{"compound": "In6AlGa3P10", "space_group": "Pm", "method": "SOGGA", "formation enthalpy [eV/atom]": -0.2}